DFT results

r2SCAN (on a learned potential's structures, which DFT didn't relax again where its forces were small, with any size correction from that potential's own relaxations) gives Na2BeF4 (Fddd) (ion: Na, by: vacancy, directions: 3) a sodium vacancy migration energy for three-dimensional diffusion of 0.84 eV.
r2SCAN (on a learned potential's structures, which DFT didn't relax again where its forces were small, with any size correction from that potential's own relaxations) gives cubic sodium chlorate (NaClO3) (P2_13) a sodium vacancy migration energy for three-dimensional diffusion of 0.53 eV.
PBEsol (on a learned potential's structures, which DFT didn't relax again where its forces were small, with any size correction from that potential's own relaxations) gives Na2O (Fm-3m) (ion: Na, by: vacancy, directions: 3) a sodium vacancy migration energy for three-dimensional diffusion of 0.19 eV.
r2SCAN (on a learned potential's structures, which DFT didn't relax again where its forces were small, with any size correction from that potential's own relaxations) gives trigonal sodium hexafluorostannate(IV) (Na2SnF6) (P-31m) (ion: Na, by: vacancy, directions: 3) a sodium vacancy migration energy for three-dimensional diffusion of 0.37 eV.
r2SCAN (on a learned potential's structures, which DFT didn't relax again where its forces were small, with any size correction from that potential's own relaxations) gives NaVN2 (I-42d) (ion: Na, by: vacancy, directions: 3) a sodium vacancy migration energy for three-dimensional diffusion of 0.12 eV.
r2SCAN (on a learned potential's structures, which DFT didn't relax again where its forces were small, with any size correction from that potential's own relaxations) gives monoclinic sodium carbodiimide (Na2CN2) (C2/m) (ion: Na, by: vacancy, directions: 3) a sodium vacancy migration energy for three-dimensional diffusion of 0.44 eV.